Computed values

- amorphous In-Ga-O with In:Ga = 1:5, In atom (bonded to 5 O; 2.95 Å from the defect) at an O vacancy holding two H (charge 0; as two H on metals; the missing O was bonded to 3 Ga; nearest metals Ga at 2.0 Å, Ga at 2.0 Å, Ga at 2.5 Å, Ga at 3.2 Å and Ga at 3.6 Å): r2SCAN (remark: not checked against measurements; a learned potential made the glass; with the core hole its sign may differ) initial-state In 1s core-level binding energy shift relative to the In average in the defect-free film 0.24 eV, defect-induced initial-state shift in the In 1s binding energy of the same atom 0.00 eV
- CH(a) + O(a) → OH(a) + C(a) step at the rhodium (211) surface: rev-vdW-DF2 (remark: this method missed its lab check) activation energy relative to the separately adsorbed reactants 1.02 eV
- C in Fd-3m, B substituting for C at the 30° Shockley partial, Burgers vector 1/6⟨112⟩, line along ⟨110⟩, glide plane (111), core structure: glide set, with its core atoms paired along the line, one defect per 10.1 Å of line: HSE06 on r2SCAN geometries (remark: the same calculation in r2SCAN missed its lab check in Si) defect–dislocation binding energy for q = -1, positive for attraction 0.56 eV
- gas-phase reaction ScCp2(nPr) → ScCp2 + nPr: PBE0-D3(BJ) length of the Sc-C bond to the dissociating ligand before dissociation 2.210 angstrom, total bond order to the leaving ligand (Wiberg-Mayer analysis) 0.69, reciprocal of the compliance constant of the bond that breaks 151 N/m, net Bader charge on the leaving group in the reactant -0.57 e, non-ZPE-corrected dissociation energy to fragments in their unrelaxed geometries 307 kJ mol⁻¹
- NF<sub>3</sub>/Ge(100) adsorption system, bare p(2×2) substrate with buckled dimers, undissociated, 0.78 molecules/nm²: rev-vdW-DF2//r2SCAN+rVV10 (remark: the same calculation in r2SCAN+rVV10 missed its lab check; at best metastable, as a reacted form is lower in r2SCAN+rVV10) ΔE<sub>ads</sub> (negative means binding) -0.17 eV
- t-phase (P42/nmc) HfO<sub>2</sub> with Y and Ti dopants on 12.5% and 6.25% of the cation sites and compensating vacancies on 3.12% of the O sublattice, σ = 0, single SQS configuration, Hf<sub>26</sub>Y<sub>4</sub>Ti<sub>2</sub>O<sub>62</sub>: HSE06 (remark: not checked against measurements; the tetragonal cell is distorted, and is tetragonal only on average) computed band gap (counting any defect levels) 5.07 eV
- single adatom of Cu on Ru(0001) with one quarter of its top-layer sites taken by Mn: transition-state theory on RPBE with PBEsol's prefactor (remark: not checked against measurements; the added element's arrangement is assumed) single-path hopping rate in the most favourable direction at 25 °C 1.5e+08 s⁻¹, single-path hopping rate in the most favourable direction at 100 °C 1e+09 s⁻¹, single-path hopping rate in the most favourable direction at 250 °C 9.1e+09 s⁻¹, single-path hopping rate in the most favourable direction at 400 °C 3e+10 s⁻¹
- single Ta adatom on the Ni(111) surface: RPBE shortest adatom–Ni bond length at the global-minimum site 2.26 angstrom, z<sub>ad</sub> − z<sub>top</sub>(clean) at the lowest-energy site 1.66 angstrom, Bader partial charge at the energetically preferred site 0.82 e, unsigned Hirshfeld spin moment of the adatom in its ground-state adsorption site 0.20 Bohr magnetons, E<sub>hcp</sub> − E<sub>fcc</sub> -0.100 eV
- reaction AlH(acac)* → Al(acac)* + H* on Al/Sc-terminated Al3Sc(111), acac: acetylacetonate: RPBE//rev-vdW-DF2 intrinsic activation energy of the surface step, from the adsorbed reactant 0.34 eV
- clean Si-Co-Si trilayer-terminated CoSi<sub>2</sub>(111), C atom (bonded to 2 C and N) of intact adsorbed aniline, areal coverage of 0.91 per square nanometer: r2SCAN+rVV10 interatomic distance between bonded C atoms 1.39 angstrom, C–N bond length 1.45 angstrom, height relative to the topmost heavy atom of the surface before adsorption 2.6 angstrom
- gas-phase dissociative ionization e⁻ + AsHMe2 → AsHMe⁺ + CH3 + 2 e⁻: r2SCAN-D4//ωB97X-D3(BJ) (remark: not checked against measurements) thermodynamic energy threshold E<sub>thr</sub> at 0 K 11.16 eV
- amorphous HfO<sub>2</sub> with 6.7 OH groups/nm², surface Hf atom (bonded to 6 O, and to C of the adsorbate; 1.4 Å below the adsorbate-free surface's top heavy atom) beside intact adsorbed AlMe3, areal coverage of 0.84 per square nanometer: HSE06 ΔSCF on r2SCAN+rVV10 geometries (remark: its lab check passed, but had no case like this; one small patch, and a learned potential made the glass; a bond of the surface opens; less sure for a transition metal in a compound) Hf 4f7/2 core-level shift with respect to the substrate line 0.93 eV
- the Σ3 (77-5)/(-1 -1 11)[1-10] asymmetric tilt grain boundary in diamond-cubic Si: r2SCAN (remark: a lower structure may exist; may depend on the cell's size) closest Si-Si contact distance 2.29 angstrom
- amorphous In-Ga-Zn-O (In:Ga:Zn = 1:3:2), Zn atom (with a share of the trapped electrons; neighbours O at 1.97 and 2.02 Å; nearest metal In at 2.72 Å; 1.66 Å from the defect) at an O vacancy (charge 0; the missing O was bonded to 1 In, 1 Ga and 1 Zn; nearest metals Zn at 1.7 Å, In at 2.0 Å, Ga at 2.6 Å, Zn at 3.2 Å and Ga at 3.6 Å): r2SCAN (remark: not checked against measurements; a learned potential made the glass; with the core hole its sign may differ) initial-state Zn 1s core-level binding energy shift relative to the Zn average in the defect-free film 0.82 eV, defect-induced initial-state shift in the Zn 1s binding energy of the same atom 0.53 eV
- Ni-doped tetragonal (P42/nmc) Hf<sub>0.5</sub>Zr<sub>0.5</sub>O<sub>2</sub> with Ni on 9.38% of cation sites and compensating vacancies on 4.69% of O sites, σ = 0, single SQS configuration, Zr<sub>15</sub>Hf<sub>14</sub>Ni<sub>3</sub>O<sub>61</sub>: r2SCAN+rVV10 (remark: the tetragonal cell is distorted, and is tetragonal only on average) effective coordination number (ECN) of O 3.5, mean bond length around O 2.138 angstrom
- amorphous In-Ga-Zn-O (In:Ga:Zn = 3:1:2), Zn atom (bonded to 4 O; 3.54 Å from the defect) at an O vacancy (charge 0; the missing O was bonded to 2 In and 2 Zn; nearest metals Zn at 1.7 Å, In at 2.0 Å, Zn at 2.3 Å, In at 2.5 Å and In at 3.2 Å): r2SCAN (remark: not checked against measurements; a learned potential made the glass; it may ionize in a larger cell; with the core hole its sign may differ) initial-state Zn 1s core-level binding energy shift relative to the Zn average in the defect-free film 0.39 eV, defect-induced initial-state shift in the Zn 1s binding energy of the same atom 0.27 eV
- supported Ru_3 cluster on θ-TaN(0001) terminated by a complete NH layer at the next N positions, unreacted adsorbed state: PBEsol (remark: the same calculation in r2SCAN+rVV10 missed its lab check; rests on an intact structure that is metastable against reacting with the surface; an idealized termination) energy of the heaped or upright form less the flat-lying form -2.09 eV
- gaseous Ir(Me-amd)(CO), name: carbonyl(N,N'-dimethylacetamidinato)iridium: ωB97X-D3(BJ) Ir partial atomic charge (Hirshfeld) 0.06 e, Hirshfeld charge on the N,N'-dimethylacetamidinato ligand 0.05 e, Hirshfeld (stockholder) charge of bound CO -0.10 e
- bare Ag(111), ordered monolayer of the carboxylic acid C13H26O2 (R-COOH → RCOO* + ½ H2, R = dodecyl), 5.56 molecules per nm², 2 per cell: BEEF-vdW on rev-vdW-DF2 geometries (remark: not checked against measurements) ΔE<sub>rxn</sub> per molecule (vs uncoated surface + gas, negative if favourable) -0.57 eV, WF of the uncoated surface 4.65 eV
- dangling bond on an N atom bonded to two Si, near Si<sub>3</sub>N<sub>4</sub>/polar-Al<sub>0.25</sub>Ga<sub>0.75</sub>N interfaces, 3.4 Å inside the a-Si<sub>3</sub>N<sub>4</sub> layer, measured from interface 2 with the N-face (000-1) of Al<sub>0.25</sub>Ga<sub>0.75</sub>N: r2SCAN (remark: one site in one model; shallow levels aren't counted) energetically favoured charge state with E<sub>F</sub> at the top of the Al<sub>0.25</sub>Ga<sub>0.75</sub>N valence band 0.00 e, stable charge state at the CBM of Al<sub>0.25</sub>Ga<sub>0.75</sub>N -1 e
- polar Pca2₁ phase of Hf<sub>0.5</sub>Zr<sub>0.5</sub>O<sub>2</sub> with 3.12 cat.% Sr and compensating vacancies on 1.56% of O sites, (001) film, -1% biaxial strain, one Zr<sub>16</sub>Hf<sub>15</sub>SrO<sub>63</sub> SQS: r2SCAN+rVV10 effective coordination number (ECN) of O 3.4, mean bond length around O 2.129 angstrom
- SiO<sub>2</sub> glass, reaction Si-O + H2O → Si-OH + H-O of one molecule with one Si-O bond, for one representative 1.62 Å Si–O bond, attacked Si coordinated by 4 O, leaving O by 2 Si, Si–O–Si angle 128°: PBE0-D3(BJ) on r2SCAN+rVV10 geometries (remark: barely checked against measurements; a learned potential made the glass; probably about 0.2 eV too low, to judge by coupled cluster on molecules) transition-state energy relative to the gas-phase molecule and pristine glass 1.27 eV, barrier to reaction from the molecule's energetically most favourable state beside the bond 1.52 eV
- Si dangling bond (backed by two Si and one O) with P in place of the Si near the interface of Al2O3 on Si(001), interface 1 (Al<sub>2</sub>O<sub>3</sub> on the upper Si(001) face), 0.6 Å into the Si: HISS (remark: one site in one model; not checked against measurements) passivation reaction energy (negative if exothermic) exchanging atoms with black P and Si (Fermi level at mid-gap of Si) -0.24 eV
- gaseous HNCO, name: isocyanic acid: r2SCAN-D4//ωB97X-D3(BJ) (remark: this method's mean absolute error is over its lab check's limit) ionization energy without geometry relaxation 11.56 eV
- bare amorphous InGaZnO<sub>4</sub> surface, etch step CHF3(g) → CHF2 (on 1 O) + F (on 1 Ga) (CHF3 breaking its C-F bond), surface area of 1.16 nm² per cell: transition-state theory on HSE06-D3(BJ)//r2SCAN+rVV10 (remark: not checked against measurements; a lower path may exist; one patch of a glass that a learned potential made) log10 of the rate per vacant site in s⁻¹ for barrier crossing from the gas phase, 1 Torr and 25 °C -24.6, log10 of the rate per vacant site in s⁻¹ for barrier crossing from the gas phase, 1 Torr and 250 °C -13.0, log10 of the rate per vacant site in s⁻¹ for barrier crossing from the gas phase, 1 Torr and 600 °C -6.6, log10 k (k in s⁻¹) at 25 °C, starting from the adsorbed state -23.4, log10 k (k in s⁻¹) at 250 °C, starting from the adsorbed state -7.8, log10 k (k in s⁻¹) at 600 °C, starting from the adsorbed state 0.6
- H abstraction from adsorbed SiHOC(CH<sub>3</sub>)(CHC(CH<sub>3</sub>)(O)), giving SiOC(CH<sub>3</sub>)(CHC(CH<sub>3</sub>)(O))* + H*, on Cu(111): harmonic transition-state theory on optB88-vdW//rev-vdW-DF2 (remark: the same calculation in rev-vdW-DF2 missed its lab check on barriers) log10(k<sub>1</sub>/s⁻¹), forward step, T = 200 °C 6.8, log10(k<sub>1</sub>/s⁻¹), forward step, T = 300 °C 8.0, log10(k<sub>1</sub>/s⁻¹), forward step, T = 400 °C 8.8, log10 of the reverse rate constant in s⁻¹ at 300 °C, per site at unit coverages 9.7
- MgO in Fm-3m, stretched along [110], otherwise unconstrained: r2SCAN (remark: past the first instability in r2SCAN) ρv² of the slowest elastic wave at 17.5% elongation -1.7 GPa, ρv² of the slowest elastic wave at 20% elongation -10.6 GPa, ρv² of the slowest elastic wave at 22.5% elongation -18.1 GPa
- Si dangling bond (Si₂Ge back-bonds) near the interface of HfO<sub>2</sub>/SiO<sub>2</sub> with Si<sub>0.75</sub>Ge<sub>0.25</sub>(001) strained to the Si lattice, 0.4 Å into the Si0.75Ge0.25 from interface 1, the upper (001) face of Si0.75Ge0.25 against SiO2, total charge 0, reaction: among the atoms of Si• + HF, a step that breaks Ge-Si, Hf-F and O-H and forms Si-F and Si-H: LC-ωPBE (remark: one path at one site in one model; not checked against measurements) initial-state energy, E<sub>IS</sub>, with the lone neutral dangling bond and HF in the gas phase as the energy zero -1.85 eV, relative energy of the final state (zero: separated neutral dangling bond and HF gas molecule) -0.88 eV, ΔE(∞), reactants and products each at infinite separation 0.09 eV
- decomposition of surface-bound NHN to surface-bound NH and nitrogen adatom on Mo(110): r2SCAN+rVV10//rev-vdW-DF2 (remark: the same calculation in rev-vdW-DF2 missed its lab check) intrinsic activation energy of the surface step, from the adsorbed reactant 0.36 eV
- (100) facet of δ-ZnCl<sub>2</sub>, top Zn atom (originally bonded to 4 Cl) carrying 1 Me2amd (the surface has 1 Cl fewer; Me2amd = N,N'-dimethylacetamidinate), surface area of 1.82 nm² per cell: r2SCAN+rVV10 Bader charge on Zn 1.20 e, total Bader charge of the ligands -0.46 e, Zn atom outward displacement 0.08 angstrom, shortest bond distance from the Zn atom to the surface 2.26 angstrom, number of surface atoms still bonded to the Zn atom 3
- O-vacancy defect near the Al<sub>2</sub>O<sub>3</sub>–In<sub>0.5</sub>Ga<sub>0.5</sub>As(001) (cation-terminated) interface, 5.8 Å into the amorphous Al2O3 from interface 2, the lower cation-terminated (001) face of In0.5Ga0.5As against Al2O3, at a site bonded to 3 Al: r2SCAN (remark: one site in one model; one charge is only metastable; not converged with the cell's size; the same calculation in HSE06 missed its lab check) ε(+1/0) − E<sub>VBM</sub>, In<sub>0.5</sub>Ga<sub>0.5</sub>As 0.36 eV
- loss of neutral O<sub>2</sub>CH on electron ionization of gas-phase Mg(O<sub>2</sub>CH) to leave Mg⁺ and 2 free electrons: r2SCAN-D4//ωB97X-D3(BJ) (remark: not checked against measurements) thermodynamic energy threshold E<sub>thr</sub> at 0 K 11.08 eV